Calculated properties

According to DLPNO-CCSD(T)/CBS//B3LYP-D4 plus ωB97M-V/SMD solvation, the aqueous cleavage of the Si-Si bond of SiF3-SiH2F (a cluster model of silicon) by OH⁻ (3 further explicit waters, etchant at 1 mol/L, associative path) (remark: this method missed its lab check) has a ΔG for forming the first intermediate, an adduct, from the separate reactants at 25 °C of -79.7 kJ/mol, a ΔG(TS2, Si–Si cleavage) vs. separated reactants at 25 °C of 2.7 kJ/mol, a relative free energy of the bond-cleaved second intermediate bearing a new group on its center (25 °C, sum of isolated reactants set to zero) of -16.8 kJ/mol, a ΔG(TS3, 2 H transfers) vs. separated reactants at 25 °C of -10.2 kJ/mol and a Gibbs energy ΔG of the post-reactive complex relative to the reactants at infinite separation (25 °C) of -200.3 kJ/mol.